First-principles data

RbCdF2Br (P4mm)
functional: DD-RSH-CAM
computed energy band gap: 6.5 eV

Na3GaP2O8 (C2/m)
functional: LDA
remark: doubtful: it includes the strain energy of another functional's geometry
formation energy per atom: -2.5 eV atom⁻¹

AgZn3InS5 (P1)
functional: r2SCAN
lowest q = 0 optical phonon frequency ν_opt (minus sign if imaginary): 44.89 1/cm
orientationally averaged electronic relative permittivity εr,∞: 5.780
direction-averaged n(0): 2.404
observed: AgZn3InS5 (phase not stated): refractive index 2.31 (at 1064 nm, in the basal plane, 298 K)

W2NiPt (Pmmm), with the lattice vectors of W2RuPt
functional: PBEsol
bulk resistivity at room temperature: 34 μΩ·cm

RbAlPH (P63mc), -3% biaxial strain in the (0001) plane
functional: B3LYP+SOC
volume per atom: 22 Å³ per atom

In4SbP3 (Cm)
functional: HSE06
computed energy band gap: 0.5 eV

Pb2CdSnTe4 (P4mm)
functional: r2SCAN
volume per atom: 33 Å³ per atom

Sc3In2Al (P4/mmm)
functional: r2SCAN
volume per atom: 21 Å³ per atom

NbRuMo4 (Cmmm)
functional: r2SCAN
bulk resistivity at room temperature: 21 μΩ·cm

Ni2GaGe (P6_3/mmc)
functional: r2SCAN
e-ph resistivity at 300 K (I ∥ ab): 12.50 μΩ·cm
phonon-limited electrical resistivity ρc at 300 K: 20.32 μΩ·cm
electron-phonon mass enhancement parameter λ: 0.312
electron mean free path at 300 K: 9.501 nm

MgHfN2 (I4_1/amd)
functional: r2SCAN
lowest q = 0 optical phonon frequency ν_opt (minus sign if imaginary): 133.3 1/cm

silicon ditelluride (SiTe2) (Ibam), pressure: 6 GPa
functional: r2SCAN+D3(BJ)
volume per atom: 27 Å³ per atom

MgZnTe2 (Pmc2_1), +1.2% isotropic strain within the (100) plane
functional: OFR2
computed direct gap Eg,dir: 1.834 eV

In4N3Sb (P3m1), with the lattice vectors of In4N3As
functional: LDA
average DOS within approximately ±0.2 eV of the Fermi level: 0.240 states/eV per atom

HfFe4Pd (F-43m)
functional: PBEsol
net magnetic moment μ: 1.3 μB per atom

BaNiGe (Pnma)
functional: WC
remark: doubtful: it includes the strain energy of another functional's geometry
formation energy per atom: -0.4 eV atom⁻¹

MnPd2 (C2/m)
functional: LDA
remark: not the ground state
average DOS within approximately ±0.2 eV of the Fermi level: 0.614 states/eV per atom
degree of spin polarisation around EF: 12.10 %
largest local spin magnetic moment μ_spin: 3.814 Bohr magnetons
observed: MnPd2 (orthorhombic, Pnma): ordered moment 4 μB (powder, for Mn, sample with 32 at% Mn, neutron diffraction)

PdAu4Sn (C2/m), +2.25% isotropic strain within the (010) plane
functional: r2SCAN
volume per atom: 18 Å³ per atom

LiSrCuF6 (P312), uniaxial strain ε = +0.75% along [1-100]
functional: r2SCAN+D4
largest local spin magnetic moment μ_spin: 1.238 Bohr magnetons
strain energy per atom: 0.125 meV atom⁻¹
uniaxial stress (tension positive): 0.413 GPa

Ti3Mo4 (R3m)
functional: PBEsol
formation energy per atom: -0.1 eV atom⁻¹

MgCd3Te4 (Pmm2), +3.6% shear, axes [001] and [010]
functional: PBEsol
strain energy per atom: 2.551 meV atom⁻¹
stress in shear: 0.669 GPa

ZrTeH2 (R-3m)
functional: rVV10
bulk modulus: 50 GPa

V3Mo (Immm)
functional: PBEsol
bulk resistivity at room temperature: 20 μΩ·cm

TiNb5 (P-6m2)
functional: r2SCAN
average DOS within approximately ±0.4 eV of the Fermi level: 1.090 states/eV per atom
max. Γ phonon freq. (computed cell): 274.7 1/cm

Hf3NbCN3 (Pmm2)
functional: optB88-vdW
remark: doubtful: the k-mesh, or the interpolation on it, may be too coarse
average DOS within approximately ±0.2 eV of the Fermi level: 0.300 states/eV per atom

Si3Ge7 (R3m)
functional: r2SCAN
remark: without LO-TO splitting
highest phonon wavenumber at q = 0 (without LO–TO splitting): 476 1/cm

Sn2Pb2S3Se (Pmmm)
functional: PBEsol
modulus of rigidity (Hill average): 30.56 GPa
Young's modulus E in the Hill approximation: 78.20 GPa
max. Γ phonon freq. (computed cell): 208.2 1/cm
VRH Poisson's ratio: 0.279
longitudinal sound speed in the polycrystalline material: 3.843 km/s
polycrystalline transverse sound velocity: 2.127 km/s

SrPtTeO6 (P312), -3% biaxial strain in the (0001) plane
functional: vdW-DF3-opt1
volume per atom: 14 Å³ per atom

Na2ScGaS4 (I-4)
functional: r2SCAN+D3(BJ)
lowest q = 0 optical phonon frequency ν_opt (minus sign if imaginary): 94.64 1/cm
orientationally averaged electronic relative permittivity εr,∞: 4.216
direction-averaged n(0): 2.053
ne − no: -0.036

Y3SeP2 (Immm)
functional: PBEsol
density: 5.052 g/cm³
average nearest-neighbor distance: 2.773 Å
lattice parameter a: 3.973 Å
b-axis length: 5.631 Å
cell length c: 11.98 Å
average distance from the Y site to its 6 nearest neighbors: 2.817 Å

Ga3AlAs2Sb2 (Pmm2), biaxially strained by +1.6% in the (100) plane, cell otherwise fixed
functional: TPSSh
computed energy band gap: 0.6 eV

CdAt2 (P4_2/nmc)
functional: PET-MAD-S 1.6+D3(BJ) (machine-learned potential)
max. Γ phonon freq. (computed cell): 154.2 1/cm